{"formula": "Ga1 Lu1 O3", "sg": "P6_3/mmc", "case": "(0001) in-plane biaxial strain of +1%", "xc": "PBEsol", "relative change in the (0001) interplanar spacing [%]": -1.167}
{"formula": "B1 Ga1 In1 Sb3", "sg": "Imm2", "xc": "PBEsol", "remark": "doubtful", "density of states within about 0.2 eV of the Fermi energy [states/eV per atom]": 0.087}
{"formula": "Cd1 Mg1 O6 Zn4", "sg": "Cm", "xc": "vdW-DF2", "remark": "doubtful: it includes the strain energy of another functional's geometry", "E_f [eV per atom]": -1.83}
{"formula": "S1 Si1 Zr1", "sg": "P4/nmm", "xc": "PBEsol", "polycrystalline shear modulus in the Voigt-Reuss-Hill approximation [GPa]": 95.02, "aggregate Young's modulus Y (VRH) [GPa]": 232.9, "C11 [GPa]": 265.4, "C12 [GPa]": 88.96, "C13 [GPa]": 80.02, "C33 [GPa]": 244.6}